Calculated properties

At the DFT-LDA level, rhombohedral HfV3S6 (hafnium vanadium sulfide) (R-3, rhombohedral) shows a hole effective mass mh* harmonically averaged over directions of 1.794 m0. At the r2SCAN+rVV10 level, tetragonal HfZrIr2As2 (hafnium zirconium iridium arsenide) (P-4m2, tetragonal) shows a hole effective mass mh* harmonically averaged over directions of 0.145 m0. At the DFT (r2SCAN) level, CaIn2Cl4 (C2/m) (remark: doubtful) shows a hole effective mass mh* harmonically averaged over directions of 1.836 m0. At the DFT (r2SCAN) level, tetragonal CsNaHgTe2 (cesium sodium mercury telluride) (I-4m2, tetragonal) shows a hole effective mass mh* harmonically averaged over directions of 0.297 m0. At the r2SCAN+rVV10 level, orthorhombic Sn3MgO4 (tin magnesium oxide) (Amm2, orthorhombic) shows a hole effective mass mh* harmonically averaged over directions of 0.770 m0. According to TASK, tetragonal BaCaIn2Al2Te8 (P422, tetragonal) has a hole effective mass mh* harmonically averaged over directions of 0.667 m0. At the DFT (r2SCAN) level, triclinic Si4SeS5O2 (P1, triclinic) shows a hole effective mass mh* harmonically averaged over directions of 1.638 m0, a highest Γ-point phonon frequency of the simulation cell of 1033 cm⁻¹ and an excess enthalpy over a mechanical mixture of C2 Si2S3O and C2 Si2Se3O of 2.115 meV per atom. According to DFT (PBEsol), K2LuAlO4 (P2/m) has a hole effective mass mh* harmonically averaged over directions of 1.336 m0, a Hill shear modulus of 63.14 GPa, a VRH Young's modulus of 158.3 GPa, a ν_VRH of 0.254 and a polycrystalline longitudinal sound velocity of 5.937 km s⁻¹. According to DFT (r2SCAN), ZrRhP (F-43m) has a hole effective mass mh* harmonically averaged over directions of 0.353 m0. According to r2SCAN+D3(BJ), monoclinic Rb2GaScO4 (rubidium gallium scandium oxide) (P2/m, monoclinic) (remark: doubtful) has a hole effective mass mh* harmonically averaged over directions of 1.265 m0. At the r2SCAN+SOC level, rhombohedral SrLaSbS (R3m, rhombohedral) shows a hole effective mass mh* harmonically averaged over directions of 0.445 m0. According to WC, monoclinic Cd3PCl3 (Pm, monoclinic) has a hole effective mass mh* harmonically averaged over directions of 0.345 m0.